Calculated properties

CaMg2N2 (calcium magnesium nitride) (space group P-3m1), (0001) in-plane biaxial strain of -2.4%
functional: GGA-PBEsol
G_H: 81.37 GPa
Hill Young's modulus E_H: 199.9 GPa
C11: 251.6 GPa
C12: 90.56 GPa
C13: 66.06 GPa

AlB2-type TiB2 (space group P6/mmm), at 3 gigapascals
functional: r²SCAN
electrical resistivity at 300 K: 6.6 μΩ·cm
measured: TiB2 (P6/mmm) at ambient pressure: resistivity = 6.7 μΩ cm (single crystal, 298 K, 16.5 and 90 deg to growth axis)

YSeH (space group P-6m2)
functional: PBE0@PBE
calculated smallest valence-to-conduction band gap at the same k-point: 3.455 eV

TiSiC2 (space group P-4m2), (110) in-plane biaxial strain of -2%
functional: GW (G0W0 from PBE)
calculated smallest valence-to-conduction band gap at the same k-point: 0.772 eV

CaCS3 (space group R-3c)
functional: MACE-MPA-0 (machine-learned potential)
remark: doubtful: it relaxed to a cell whose proportions differ from the given one's by over 8%
C44: 11.22 GPa
isotropic Poisson ratio (VRH): 0.435
longitudinal wave speed c_L in a polycrystal: 4.342 km/s
aggregate shear-wave velocity V_S: 1.475 km/s
θ_D from the mean sound velocity: 175.4 K

Na2HgO2 (sodium mercury oxide) (space group I4/mmm), at 7.5 gigapascals
functional: PET-OMAD-S (machine-learned potential)
average lattice thermal conductivity at room temperature: 11.98 W m-1 K-1
κ_L (⊥ c, 300 K): 12.13 W m-1 K-1
phonon thermal conductivity along the c-axis at room temperature: 11.68 W m-1 K-1
mean phonon thermal conductivity κ_ph at room temperature, excluding phonon-isotope scattering: 12.09 W m-1 K-1

NaInF2 (sodium indium fluoride) (space group R-3m)
functional: SevenNet-l3i5 (machine-learned potential)
bulk modulus B: 30 GPa

Al3Sb2As (space group I-4m2)
functional: GGA-PBEsol
formation energy: -0.19 eV per atom

AlB2-type MgB2 (space group P6/mmm), -0.5% uniaxial strain along [11-20]
functional: GGA-PBEsol
electron-phonon coupling parameter: 0.592
conduction-electron mean free path at room temperature: 19.60 nm
measured: unstrained MgB2 (P6/mmm): electron–phonon coupling constant = 0.9 (by McMillan's formula, from measured Tc and average phonon energy, mu* = 0.1 assumed)

calcite (CaCO3)
functional: GGA-PBEsol
softest optical mode frequency at q = 0 (negative if unstable): 98.33 1/cm
average lattice thermal conductivity at room temperature: 3.046 W m-1 K-1
κ_L (⊥ c, 300 K): 3.041 W m-1 K-1
phonon thermal conductivity along the c-axis at room temperature: 3.057 W m-1 K-1
mean phonon thermal conductivity κ_ph at room temperature, excluding phonon-isotope scattering: 3.054 W m-1 K-1
measured: thermal conductivity = 3.59 W/(m K) (calcite, average over directions), thermal conductivity = 3.48 W/(m K) (calcite, in the basal plane, 273 K), thermal conductivity = 0.0551 W/(cm K) (calcite, single crystal, along c, 273.2 K)

CsAuBr3 (space group I4/mmm), on the lattice of CsAuI3
functional: GGA-PBE
calculated band gap: 1.14 eV
measured: unstrained CsAuBr3 (I4/mmm): band gap = 1.6 eV

rock-salt NbC
functional: PET-OMAD-S (machine-learned potential)
G_H: 133.9 GPa
Hill Young's modulus E_H: 343.7 GPa
C11: 535.1 GPa
C12: 129.5 GPa
C44: 100.8 GPa
highest Γ-point phonon frequency of the simulation cell: 569.3 1/cm
measured: shear modulus = 188 GPa (B1, 300 K), Young's modulus = 580 GPa, C11 = 620 GPa (rock salt, single crystal), C12 = 200 GPa (rock salt, single crystal), C44 = 150 GPa (rock salt, single crystal)